Computed values

crystal; case; method; remark; result
the aqueous cleavage of the Si-O bond of Si(CH3)-O at a corner of the cage Si4O6, whose other corners bear H (a cluster model of a low-k organosilicate) by acid hydrolysis with H3O⁺; 3 further explicit waters, etchant at 1 mol/L, direct path with no adduct; ωB97M-V/SMD//B3LYP-D4; "this method missed its lab check; probably too high, as the hydronium must stay beside the bond"; "electronic energy ΔE of the prereaction complex referenced to the free reactants -30.0 kJ/mol; electronic energy of the transition state relative to the separated reactants (Si-O forms, Si-O breaks and 2 H transfers) 27.4 kJ/mol; electronic energy of the product complex relative to the isolated reactants -77.3 kJ/mol"
low quartz (silicon dioxide); Sn–C complex (Sn_Si–C_Si), charge 0, C1 symmetry, local vibrational mode: the 4th highest of 5, in a phonon gap; r²SCAN; the structure may be metastable in r2SCAN; "normalised kinetic energy distribution (KED) weight of the Si atom contributing 3rd most to the mode out of 3 nearby 0.04; kinetic energy distribution (KED) fraction for the 3rd most contributing of 3 O atoms located 1.39 Å from the defect C 0.03"